2H-aluminium nitride, N-site vacancy, charge -2, spin 1/2, about Cs symmetry, nucleus: Al with 3 N at 1.93 to 1.96 Å, 2.74 Å from the atom with the most spin
functional: DD-PBE0 on HSE06 geometries
quadrupole coupling constant C_Q(²⁷Al): -9.26 MHz
spin-up minus spin-down electron count in the atom's Voronoi cell: 0.071 electrons

corundum (aluminum(III) oxide), Cu interstitial, charge +2, spin 1/2, about Ci symmetry, nucleus: Al with 6 O at 1.82 to 2.08 Å, 2.84 Å from the atom with the most spin, mean of 2 alike
functional: r2SCAN on HSE06 geometries
quadrupole coupling constant C_Q(²⁷Al): -2.70 MHz
spin-up minus spin-down electron count in the atom's Voronoi cell: 0.000 electrons